Relaxed structures from a DFT study of Ga on Hf's site near the interface of amorphous HfO2 on amorphous InGaZn4O7

They can include metastable forms and reference structures, such as a clean host or a free molecule. Learned potentials proposed many of the starting structures, and made any amorphous part.

A periodic cell (Ga23Hf79In22O314Zn88, charge -1), relaxed in HSE06:
526
Lattice="11 11 0 -11 11 0 0 0 26.5684" pbc="T T T"
O -6.599 8.624 0.078
O 4.359 8.573 0.269
O -0.058 18.128 0.543
O -0.03 7.119 0.55
O 2.957 17.477 0.631
O 2.948 6.475 0.667
In 1.475 2.508 0.846
In 1.499 13.528 0.847
O -1.307 20.521 0.831
O -4.208 8.973 0.878
O -1.269 9.5 0.869
O 6.741 8.907 1.013
Zn 0.184 10.785 1.038
Zn 0.149 21.791 1.029
Zn -3.657 7.1 1.088
Zn -3.652 18.073 1.102
O -4.83 5.541 1.323
Zn -8.147 8.387 1.347
O -4.842 16.532 1.312
In 7.911 10.512 1.448
Zn 5.85 12.749 1.377
Zn -5.083 12.787 1.384
O 1.278 4.465 1.466
Zn 2.839 8.346 1.513
O -9.145 9.972 1.485
In -3 10.513 1.537
O -5.844 10.979 1.48
O 1.303 15.491 1.463
O 1.853 9.955 1.557
O 5.144 10.937 1.564
Zn 4.412 17.02 1.934
O -0.121 1.577 2.016
Zn 4.42 6.048 1.98
O -0.114 12.596 2.005
O 7.848 12.443 2.112
Zn -0.825 7.916 2.174
Zn -7.678 11.066 2.151
Zn 3.316 11.053 2.202
Zn -0.843 18.947 2.163
O -3.16 12.424 2.27
Zn -5.45 9.184 2.442
O -8.372 12.863 2.471
O 2.634 12.874 2.48
Zn 5.529 9.126 2.579
O -5.579 14.184 2.598
O 5.418 14.176 2.616
Ga -1.701 2.34 2.722
O -2.116 4.102 2.693
Zn -4.092 4.343 2.696
Ga -1.683 13.36 2.744
O -2.106 15.117 2.681
Zn -4.089 15.355 2.695
O -2.567 7.23 2.772
O -6.75 7.839 2.797
O -2.554 18.227 2.785
O 4.221 7.785 2.959
Zn 1.478 5.161 3.205
Zn 1.492 16.179 3.217
O 3.458 5.388 3.615
O -3.951 9.958 3.553
O 7.063 9.991 3.599
O 3.472 16.458 3.622
Zn 0.981 1.834 3.712
O 0.109 6.488 3.671
Zn 0.993 12.85 3.72
In -7.26 14.202 3.721
In 3.749 14.211 3.744
O 0.125 17.486 3.683
O -0.755 9.155 3.926
O -0.719 20.156 3.911
O -7.015 10.567 4.001
In -1.964 5.687 4.116
O 3.965 10.589 4.065
In -1.953 16.69 4.121
O 1.717 3.511 4.432
Zn -2.804 8.641 4.378
Zn 8.201 8.651 4.386
Zn -5.221 11.222 4.39
Zn 5.77 11.204 4.433
O 1.744 14.536 4.439
O -1.078 1.858 4.475
O -1.035 12.876 4.486
Ga 3.703 18.139 4.487
O -3.921 4.876 4.624
Ga 3.594 7.007 4.648
O 2.167 8.34 4.614
O -3.915 15.873 4.619
O 2.212 19.337 4.624
Zn -0.87 10.937 4.711
Zn 10.108 10.925 4.704
Ga 0.384 7.936 4.784
Ga 0.414 18.934 4.782
O -5.998 13.07 5.044
O -9.724 11.306 5.099
O 1.259 11.298 5.105
O 5.011 13.075 5.068
Ga -8.261 10.041 5.177
Ga 2.712 10.014 5.197
Zn -4.649 14.364 5.49
Zn 6.357 14.368 5.505
O -2.728 7.187 5.66
O -5.941 7.416 5.675
O -2.731 18.19 5.662
O 5.019 7.359 5.761
Zn 1.033 4.668 5.895
O -0.972 4.947 5.858
Zn 1.011 15.653 5.93
O -0.986 15.939 5.866
Zn -1.451 3.043 6.076
Zn -4.487 6.147 6.08
O 8.906 10.441 6.134
O -2.095 10.451 6.123
Zn -1.448 14.041 6.09
Zn -4.477 17.144 6.077
O 2.372 6.072 6.232
O 5.99 10.826 6.428
O -4.984 10.866 6.38
O 2.267 17.024 6.424
O 0.073 7.924 6.591
O 0.048 18.935 6.575
Ga 1.185 1.346 6.651
Ga 1.183 12.322 6.667
O -3.241 13.429 6.745
O 7.756 13.418 6.748
Zn 5.307 8.947 6.848
Zn -5.653 9.004 6.763
Zn -6.338 12.31 6.779
Zn 4.666 12.297 6.791
O 0.44 2.981 6.92
O 3.255 9.482 6.916
O -7.658 9.585 6.883
O 0.441 13.957 6.935
O -5.643 15.499 6.895
O 5.355 15.53 6.909
Ga -3.321 11.524 6.951
Ga 7.666 11.501 6.958
In -1.549 6.558 7.315
Zn -0.84 9.562 7.35
In -1.553 17.563 7.317
O 2.85 12.11 7.419
O -8.157 12.172 7.431
Zn -0.832 20.567 7.372
Zn 3.72 5.329 7.468
Zn 3.683 16.275 7.507
Zn 2.007 7.673 7.553
Zn 1.885 18.55 7.646
O 0.151 0.27 7.73
O 0.14 11.253 7.742
O -3.37 5.531 8
O -3.377 16.54 7.995
O -4.679 8.346 8.366
O 6.283 8.338 8.441
In -4.423 14.679 8.432
In 6.577 14.663 8.434
Ga 2.658 10.446 8.51
Ga -8.339 10.457 8.471
O -5.763 13.04 8.513
O 5.245 13.021 8.521
Zn 0.632 3.893 8.71
O -0.334 5.577 8.735
O -1.647 8.393 8.735
Zn 0.642 14.888 8.722
O -0.31 16.587 8.725
O 3.497 6.881 8.778
O -3.316 11.266 8.759
O 7.699 11.256 8.766
O -1.615 19.394 8.762
O 1.476 20.064 8.849
O 2.59 4.158 8.921
O 1.473 9.065 8.9
O 2.604 15.13 8.936
O 3.492 17.884 8.899
Zn 3.326 13.348 9.227
Zn -7.689 13.366 9.209
Ga 0.261 0.925 9.452
Zn -6.383 8.355 9.479
Ga 0.252 11.919 9.462
In -4.262 6.46 9.62
O 4.189 10.243 9.641
O -6.808 10.255 9.609
Zn -5.266 11.547 9.612
Zn 5.748 11.514 9.618
In -4.262 17.5 9.614
Zn 4.563 8.308 9.691
O -0.304 2.593 9.814
In 7.707 9.346 9.839
In -3.334 9.351 9.807
O -8.945 11.759 9.848
O 2.051 11.787 9.844
O -0.316 13.589 9.814
O 5.36 15.897 10.044
O -5.644 15.94 10.058
In -0.128 8.932 10.249
In -0.062 19.946 10.3
In 3.302 5.55 10.427
O -0.895 10.876 10.385
O 10.132 10.888 10.399
Zn -2.756 12.359 10.444
Zn 8.267 12.364 10.436
O -3.65 14.131 10.407
O 7.382 14.134 10.408
Ga -0.733 5.923 10.466
In 3.311 16.5 10.474
Ga -0.716 16.934 10.458
O -2.574 6.116 10.893
O -4.946 7.982 10.865
O 6.222 8.046 10.944
O -2.56 17.122 10.863
O 0.464 7.157 11.091
O -4.117 10.994 11.096
O 6.928 11.011 11.107
O -6.951 13.124 11.053
O 4.08 13.109 11.058
O 0.539 18.127 11.064
Zn -5.449 14.377 11.368
Zn 5.583 14.354 11.376
O -2.096 8.877 11.481
In -7.661 10.987 11.542
O -2.009 19.875 11.504
Zn -2.563 4.27 11.647
O 3.732 7.323 11.591
In 3.333 11.022 11.556
Zn -2.575 15.278 11.62
O -0.544 4.565 11.715
O -0.576 15.564 11.703
Zn -0.244 2.628 11.772
Zn -0.24 13.638 11.773
O -9.391 9.807 11.945
O 1.583 9.91 11.98
O 2.408 4.72 12.147
Zn 2.018 8.047 12.11
O 2.294 15.62 12.091
O 3.716 17.9 12.109
Zn -1.563 10.62 12.242
Zn 2.056 18.953 12.185
Zn 9.439 10.635 12.252
O -1.924 12.598 12.291
O 9.083 12.614 12.312
Zn -8.267 13.709 12.395
Zn 2.747 13.7 12.416
Zn -2.726 18.395 12.52
Zn -2.683 7.393 12.561
Ga -5.827 7.945 12.585
Ga 5.166 8.02 12.596
O -6.284 9.727 12.587
O 4.741 9.825 12.63
O 1.027 1.852 12.963
Zn -4.63 10.782 12.951
Zn 6.407 10.835 12.957
O 1.015 12.879 12.985
Zn 0.566 5.494 13.079
Zn 0.539 16.463 13.076
O -5.861 14.998 13.199
O 5.151 15.036 13.176
O -4.445 7.04 13.434
O 6.52 7.011 13.411
O -7.257 11.92 13.46
O 3.698 12.003 13.47
O -2.821 15.094 13.542
O -2.804 4.121 13.568
Zn 3.483 16.151 13.628
O 1.46 7.158 13.729
Zn -9.93 10.851 13.692
Zn 1.045 10.893 13.714
Zn 3.475 4.972 13.805
O -4.457 12.61 13.805
O 6.555 12.658 13.794
O 1.382 18.129 13.797
O -1.417 6.669 13.886
O -0.796 9.97 13.875
Ga -2.731 13.269 13.864
Ga 8.289 13.296 13.893
O -1.457 17.649 13.858
O -0.785 20.983 13.894
Zn -4.498 5.099 13.988
Zn -4.503 16.081 13.961
Zn -0.222 8.132 14.327
O -3.827 9.598 14.296
O 7.178 9.587 14.26
Zn -0.28 19.114 14.338
O 2.919 3.137 14.411
O 2.958 14.25 14.42
O -0.058 4.293 14.635
O 4.503 8.142 14.621
Zn -6.913 10.25 14.622
Zn 4.066 10.302 14.592
O -0.078 15.274 14.638
O -6.482 8.207 14.746
Hf -6.197 13.205 14.698
Hf 4.809 13.275 14.677
O -8.8 9.725 14.906
O 2.203 9.742 14.918
Hf 1.082 2.667 14.998
Hf 1.144 13.715 14.988
O -1.701 12.515 15.181
O 9.359 12.567 15.196
Hf -1.732 16.258 15.339
Hf -1.708 5.271 15.369
Hf 2.585 7.716 15.415
Hf -2.247 10.323 15.385
Hf 8.745 10.323 15.365
Hf 2.571 18.728 15.445
O 3.053 5.743 15.515
Hf 6.515 7.833 15.503
Hf -4.487 7.856 15.547
O 3.104 16.778 15.457
O -3.72 5.906 15.623
O -10.031 11.821 15.578
O 0.984 11.876 15.596
O -3.739 16.88 15.602
O -6.219 11.679 16.037
O 4.765 11.707 15.998
O -5.956 14.755 16.05
O -2.51 19.326 16.044
O 0.653 7.907 16.136
O -2.522 8.354 16.13
O 5.108 14.789 16.051
O -2.794 3.768 16.243
O -2.812 14.746 16.213
O 0.631 18.997 16.167
O 7.52 11.501 16.468
O -0.711 9.986 16.595
O -3.442 11.445 16.578
O -0.798 21.015 16.669
O 1.805 3.281 16.804
O 1.823 14.333 16.815
O 5.86 9.12 16.938
Hf -9.721 10.269 16.871
Hf 1.333 10.292 16.871
O -5.605 6.583 17.025
O 5.401 6.585 16.999
O -5.122 9.11 17.023
O -1.174 6.037 17.148
Hf 3.385 15.643 17.13
O -1.175 17.024 17.111
Hf 3.356 4.599 17.194
O -8.115 8.771 17.219
O 2.92 8.754 17.181
Hf -2.26 13.07 17.224
Hf 8.725 13.061 17.246
Hf -4.396 4.724 17.385
Hf -4.407 15.689 17.367
Hf -0.879 8.046 17.471
Hf -0.932 19.023 17.469
Hf 5.858 11.079 17.622
Hf -5.138 11.076 17.694
O -0.745 3.522 18.056
O -9.081 11.685 18.077
O 1.961 11.724 18.066
O -0.76 14.507 18.056
Hf -6.521 7.935 18.2
Hf 4.494 7.917 18.181
O -0.822 1.059 18.293
O -0.845 12.022 18.294
O -3.76 13.833 18.321
O 7.237 13.881 18.331
O 2.979 17.233 18.321
O 3.012 6.234 18.358
Hf 0.897 2.3 18.528
Hf 0.905 13.312 18.515
O -6.108 15.249 18.514
O 4.888 15.284 18.506
O 0.356 9.398 18.628
O -3.321 16.74 18.702
O 0.255 20.392 18.69
O -3.313 5.82 18.758
O 8.641 8.651 18.808
O -2.221 8.665 18.932
O 4.744 9.881 18.92
O 7.559 11.327 18.913
O -6.254 9.882 18.98
O -3.511 11.278 19.044
O 2.337 3.816 19.181
Hf -1.443 5.084 19.199
O -5.905 12.488 19.231
O 5.084 12.492 19.159
O 2.317 14.807 19.208
Hf -1.458 16.097 19.189
O 0.328 6.879 19.346
O 0.294 17.852 19.324
Hf 9.399 10.557 19.531
Hf -1.646 10.616 19.59
O -5.358 7.419 19.836
O 5.651 7.487 19.854
Hf 1.86 5.686 20.104
Hf -6.81 14.232 20.122
Hf 4.186 14.236 20.083
Hf 1.837 16.681 20.085
Hf -3.326 7.671 20.291
Hf 7.681 7.768 20.346
Hf 7.214 12.943 20.299
Hf -3.795 12.993 20.339
O -2.343 3.599 20.353
Hf 1.065 8.769 20.371
O -2.347 14.628 20.377
Hf 1.085 19.778 20.397
O 0.639 2.016 20.534
O 2.368 10.332 20.524
Hf 4.325 10.986 20.482
O 0.63 12.991 20.511
O 2.759 7.587 20.642
O -8.578 10.304 20.554
Hf -6.63 10.968 20.573
O 2.764 18.558 20.626
O -0.05 4.678 20.729
O -0.064 15.673 20.73
O 8.987 12.065 20.836
O -2.006 6.389 20.938
O -2.012 12.137 20.859
O -2.035 17.409 20.922
O -0.127 10.336 21.056
O -5.097 14.436 21.12
O 5.892 14.353 21.117
O -0.047 21.383 21.074
O 3.561 4.973 21.194
O 8.613 9.399 21.154
O -7.665 12.66 21.194
O 3.33 12.67 21.154
O 3.557 15.97 21.203
O -2.649 9.515 21.294
O 6.174 11.41 21.303
O -4.833 11.523 21.449
Hf -1.017 2.705 21.582
Hf -0.969 13.754 21.57
Hf -6.291 7.365 21.676
Hf 4.695 7.485 21.682
Hf -9.424 11.698 21.835
Hf 1.588 11.717 21.846
O -6.254 9.424 21.881
O 4.543 9.532 21.956
O -0.042 7.994 22.076
O -0.017 19.007 22.069
O -4.269 7.963 22.154
O 6.674 8.218 22.2
O 1.404 5.954 22.313
O 1.389 16.944 22.305
Hf -0.761 5.878 22.465
Hf -0.8 16.921 22.473
O -5.215 5.863 22.63
O 5.823 5.991 22.569
O 7.894 13.538 22.649
Hf -4.372 10.019 22.701
O -3.17 13.562 22.668
Hf 9.807 9.889 22.797
O -0.168 1.159 22.946
Hf -1.094 9.872 22.863
O -0.156 12.147 22.944
O 1.667 14.231 22.93
O 1.773 3.307 23.027
O -9.251 9.709 23.009
O 1.66 9.741 22.997
Hf 6.239 10.23 22.956
Hf 6.51 15.027 22.972
Hf -4.434 15.141 22.971
Hf 2.895 15.651 23.14
O -0.683 3.925 23.188
Hf 2.982 4.74 23.162
O -0.738 14.971 23.194
O 3.562 7.229 23.344
O 3.579 18.277 23.36
O -2.697 5.476 23.454
Hf 1.541 7.725 23.461
O 8.148 10.842 23.494
O -2.743 16.55 23.457
Hf 1.544 18.715 23.465
O -2.705 10.895 23.557
O -6.347 14.549 23.644
O 4.575 14.545 23.652
O -2.157 8.283 23.796
O -8.669 12.021 23.782
O 2.382 12.017 23.785
O -2.15 19.27 23.766
O 5.707 11.949 23.94
Hf -3.863 7.063 24.09
Hf 7.082 7.185 24.077
O -5.268 11.609 24.226
Hf 0.552 2.47 24.485
O -0.02 6.723 24.481
O -4.911 8.899 24.48
Hf 0.53 13.454 24.501
O -0.047 17.722 24.47
O 5.865 8.934 24.62
Hf -3.253 12.527 24.625
Hf 7.725 12.481 24.646
O -0.169 9.647 24.729
O -0.206 20.672 24.675
Hf -6.944 12.911 24.828
O 2.435 16.694 24.842
Zn -1.863 4.107 24.873
O 2.481 5.704 24.891
Hf 4.092 12.882 24.88
Zn -1.863 15.159 24.895
Hf -9.154 10.432 24.981
Hf 1.936 10.443 24.99
O 7.164 14.549 24.956
O -3.8 14.601 24.959
O -1.482 2.068 25.105
O -1.456 13.089 25.103
O 5.603 6.126 25.209
O -5.384 6.133 25.253
O 2.201 8.429 25.257
O 2.136 19.406 25.295
Hf -7.087 7.152 25.446
Hf 3.937 7.215 25.488
O 2.41 2.902 25.615
Hf -1.13 8.097 25.639
O 2.368 13.933 25.574
Hf -1.143 19.119 25.614
O -0.01 4.096 25.731
O -7.33 11.04 25.721
O 3.812 10.974 25.663
O -0.03 15.116 25.734
O -2.788 6.991 25.907
O -2.831 18.08 25.895
O 0.818 0.88 26.039
Hf -5.434 10.2 26.018
O 0.876 11.86 26.053
O 7.029 11.274 26.186
Zn -5.103 15.421 26.23
Zn 5.911 15.416 26.25
Ga 5.479 9.999 26.346
O -3.721 11.406 26.298
O -5.88 13.611 26.346
Hf 1.103 5.636 26.401
O 5.063 13.667 26.41
Hf 1.077 16.649 26.39
